Simulation summary

compound & space group & system & method & remark & result \\
\hline
amorphous oxide of In and Zn in the atomic ratio 1:3 & - & In atom (bonded to 4 O; to 5 O without the defect; 2.48 Å from the defect) at an O vacancy (charge +2; the missing O was bonded to 1 In and 3 Zn; nearest metals Zn at 2.3 Å, Zn at 2.3 Å, Zn at 2.5 Å, In at 2.5 Å and Zn at 3.1 Å) & r²SCAN & such values missed their lab check, which had only other elements; a learned potential made the glass; includes a lasting rearrangement of the glass & ¹¹⁵In quadrupole coupling C_Q (eQV_zz/h) 442 MHz; electric field gradient asymmetry parameter 0.67 \\
oxygen interstitial close to the amorphous HfO2/amorphous In2O3 interface & - & 6.8 Å from interface 1 inside amorphous In2O3, coordinated by 1 In + 2 O in the +2 charge state and by 4 In in the -2 state, Fermi level at the a-In2O3 valence-band maximum, isolated O2 molecule as reference & HISS & one site in one model; the defect moves or rebonds away from this site; not checked against measurements & formation energy (q = +1) -0.89 eV; formation energy (q = 0) 0.68 eV \\
elementary step Al(CH3)ClI* → Al(CH3)I* + Cl* on the Al/Cu-terminated θ-CuAl2(101) surface & - & - & harmonic transition-state theory on RPBE//rev-vdW-DF2 & - & log10 k_fwd (s⁻¹) at 200 °C 12.3; log10 k_fwd (s⁻¹) at 300 °C 12.4; log10 k_fwd (s⁻¹) at 400 °C 12.4; log10 of the reverse rate constant in s⁻¹ at 300 °C, per site at unit coverages 12.1; base-10 logarithm of the reactive sticking coefficient at 300 °C -0.1 \\
clean diamond(100)-(2×1) surface with symmetric dimers & - & C atom (in C2H5O; bonded to 2 H, O and C) of reacted EtOH (split into C2H5O (on C) and H (on C)), surface coverage 0.99 nm⁻² & r²SCAN ΔSCF on r²SCAN+rVV10 geometries & not checked against measurements; other products may be lower & core-level C 1s binding-energy shift relative to C bonded to 2 H, O and C in gaseous EtOH -0.70 eV; initial-state part of the C 1s shift (relative to C bonded to 2 H, O and C in gaseous EtOH) 1.06 eV; final-state (screening) part of the C 1s shift (relative to C bonded to 2 H, O and C in gaseous EtOH) -1.76 eV \\
anatase TiO2 with 1 Y for Ti and 1 P for Ti in 16 formula units & - & lowest arrangement found, stress-free, space group Pm, the ideal anatase cell's axes a ≤ b & r²SCAN+rVV10 & not checked against measurements; the cell is polar, so this may be a frozen ferroelectric's response; includes local shifts around the defects & P_ion (formal charges) 6.3 μC cm⁻² \\
La-doped antipolar orthorhombic Pbca HfO2 with 6.25% La on the cation sites and 1.56% charge-compensating O vacancies on the O sites & - & epitaxial constraint: polar phase (001), biaxial strain 0%, orientation of lowest energy for this phase, 1 SQS, Hf30La2O63 & r²SCAN+rVV10 & not checked against measurements & ΔE vs. polar Pca21 film -10.1 meV per formula unit \\
monoclinic hafnium(IV) oxide & P2_1/c & point defect B(Hf), charge state +3, B relaxed off-center, resembling an interstitial–vacancy pair & HSE06 & - & minimum principal value of the onsite force-constant tensor Φii of the boron atom 12.0 eV/Å²; intermediate principal on-site spring constant k_mid of boron 36.1 eV/Å²; on-site spring constant k_max of boron in the direction of greatest stiffness 48.8 eV/Å² \\
bare rutile TiO2(110) & - & reaction H2 → H* + H* (dissociative adsorption), 1.15 nm² cell & HSE06-D3(BJ)//r²SCAN+rVV10 & r2SCAN+rVV10 missed its lab check on barriers; a product with both H on O may be much lower; sensitive to the slab's thickness & reverse activation barrier Ea(rev) 0.48 eV \\
ZrSSe (S-Zr-Se from the top) on ZrSe2 in the AbC AbC stacking & - & registry given bottom first, anions in caps, strained to a shared lattice constant a & optB86b-vdW & not checked against measurements & valence-band maximum (VBM) vs. vacuum above the slab -5.604 eV; conduction band minimum relative to the top vacuum level -5.324 eV \\
a single Ti adatom on Cu(100) under 1.5% of biaxial compression & - & - & transition-state theory on RPBE with r²SCAN+rVV10's prefactor & not checked against measurements & hopping rate per path in the easiest direction at 25 °C 190000 s⁻¹; hopping rate per path in the easiest direction at 100 °C 5.5e+06 s⁻¹; hopping rate per path in the easiest direction at 250 °C 2.5e+08 s⁻¹; hopping rate per path in the easiest direction at 400 °C 2.1e+09 s⁻¹ \\
amorphous oxide of Ga and Zn in the atomic ratio 1:2 & - & Ga atom (bonded to 5 O at 1.86 to 2.03 Å), defect-free, melt-quenched sample 4 & HSE06 on r²SCAN geometries & such values missed their lab check; a learned potential made the glass & ⁷¹Ga quadrupole coupling constant (C_Q) -13.5 MHz \\
Ti substituting for Cu at the coincidence interface of Al-terminated θ-CuAl2(001) with two sheets of graphene & - & one solute atom per 1.08 nm², matched at 3:20 surface cells, rotated by 15°, graphene strained by 3.5% and -0.4% & RPBE+D4 & the same calculation in r2SCAN missed its lab check; an idealized interface, with no sites tried inside the graphene; may depend strongly on the coverage; its dispersion energy is unsure; its electronic state is unsure & effect of solute on work of separation, per solute atom, Rice-Wang (positive = cohesion-enhancing, negative = embrittling), CuAl2-side fracture surface carrying the solute -0.05 eV \\